Computed values

According to GFN1-xTB (tight binding), Al2In2PAs3 (R3m, rhombohedral) (+2.25% shear, axes [1-100] and [11-20]) (remark: without LO-TO splitting) has a highest zone-center phonon frequency of 364 cm-1.
According to r²SCAN-L, VWNb2C4 (P3m1, trigonal) has a density of states within about 0.2 eV of the Fermi level of 0.761 states/eV per atom.